DFT results

1. Mn2FeGaN [P4/mmm, No. 123]: r²SCAN density of states within about 0.2 eV of the Fermi level 0.572 states/eV per atom, spin polarisation near the Fermi level -9.76 %, largest spin moment on one atom 3.456 μB
2. La2Ni4Al3Si [P-4m2, No. 115], lattice fixed to that of La2Pd4Al3Si: GGA-PBEsol (remark: doubtful) density of states within about 0.2 eV of the Fermi level 0.769 states/eV per atom
3. Ni2PdAl [P4/mmm, No. 123]: r²SCAN density of states within about 0.2 eV of the Fermi level 0.624 states/eV per atom, mean Fermi velocity 3.199 10⁵ m/s, spin polarisation near the Fermi level -65.98 %, shear modulus (Hill average) 87.60 GPa, Young's modulus (Hill average) 228.3 GPa, elastic constant C11 257.6 GPa
4. CoNiB2 [Pmc21]: GGA-PBEsol (remark: doubtful: the average over energy may be far from the value at the Fermi level itself, and can even change the other way) density of states within about 0.2 eV of the Fermi level 0.590 states/eV per atom
5. AgInSn [C2/m]: HSE (remark: doubtful: it relaxed to a cell whose proportions differ from the given one's by over 8%) density of states within about 0.2 eV of the Fermi level 0.404 states/eV per atom
6. AgScInAl [Pmmm, No. 47], lattice fixed to that of MgScInAl: vdW-DF density of states within about 0.2 eV of the Fermi level 0.599 states/eV per atom, mean Fermi velocity 5.701 10⁵ m/s
7. BaPdSn2 [Cmcm, No. 63]: r²SCAN density of states within about 0.2 eV of the Fermi level 0.327 states/eV per atom
8. α-ThSi2-type LaSi2 [I4_1/amd, No. 141]: GGA-PBEsol density of states within about 0.2 eV of the Fermi level 0.515 states/eV per atom
9. Ir7In [Fm-3m, No. 225]: r²SCAN (remark: doubtful) density of states within about 0.2 eV of the Fermi level 0.709 states/eV per atom
10. Sr2TiRuO6 [Fm-3m, No. 225]: optB86b-vdW density of states within about 0.2 eV of the Fermi level 0.293 states/eV per atom, spin polarisation near the Fermi level -50.20 %, largest spin moment on one atom 1.343 μB
11. W2Ru5 [R-3m], +2.4% biaxial strain in the (0001) plane, other dimensions held: r²SCAN density of states within about 0.2 eV of the Fermi level 1.129 states/eV per atom, energy relative to the unstrained cell 35.40 meV/atom, mean in-plane stress, positive in tension 15.31 GPa
12. Mg3Pd4Cd2 [P-3m1, No. 164]: HSEsol density of states within about 0.2 eV of the Fermi level 0.280 states/eV per atom
13. SrMgAg5 [I-4m2, No. 119]: r2SCAN+SOC density of states within about 0.2 eV of the Fermi level 0.370 states/eV per atom
14. WSnS2Se2 [P3m1, No. 156]: rev-vdW-DF2 density of states within about 0.2 eV of the Fermi level 0.258 states/eV per atom
15. UAsSe [P4/nmm, No. 129]: r2SCAN+SOC density of states within about 0.2 eV of the Fermi level 0.827 states/eV per atom, largest spin moment on one atom 2.279 μB, largest orbital moment on one atom, in size 1.301 μB; vs experiment: ordered moment = 1.36 μB (for U, neutron diffraction)
16. KNp2Se6 [Immm]: r2SCAN-L density of states within about 0.2 eV of the Fermi level 0.425 states/eV per atom, spin polarisation near the Fermi level 77.37 %, largest spin moment on one atom 3.202 μB
17. PtTi4Al5 [P4/m, No. 83]: BLYP density of states within about 0.2 eV of the Fermi level 0.610 states/eV per atom
18. CdTe [I4/mmm]: LAK density of states within about 0.2 eV of the Fermi level 0.218 states/eV per atom, mean Fermi velocity 4.334 10⁵ m/s
19. CoV [Pm-3m, No. 221], +0.5% strain applied along the [110] axis: PBEsol+SOC density of states within about 0.2 eV of the Fermi level 1.085 states/eV per atom, largest spin moment on one atom 1.175 μB, largest orbital moment on one atom, in size 0.037 μB
20. Ba2Au4GaGe3 [P-4m2, No. 115]: GGA-PBEsol density of states within about 0.2 eV of the Fermi level 0.479 states/eV per atom
21. CoPtRu2Si5 [P3m1, No. 156]: r²SCAN density of states within about 0.2 eV of the Fermi level 0.396 states/eV per atom
22. Ti3Co2NiSi3 [Amm2, No. 38]: GGA-PBEsol density of states within about 0.2 eV of the Fermi level 0.759 states/eV per atom
23. WTiS2Se2 [P-6m2, No. 187], (0001) plane strained biaxially by +1.2%: GFN1-xTB (tight binding) (remark: doubtful: it relaxed to a cell whose proportions differ from the given one's by over 8%) density of states within about 0.2 eV of the Fermi level 0.826 states/eV per atom, energy relative to the unstrained cell 2.879 meV/atom, mean in-plane stress, positive in tension 2.134 GPa
24. CaPt4Ag [F-43m]: LDA (VWN) (remark: doubtful) density of states within about 0.2 eV of the Fermi level 0.542 states/eV per atom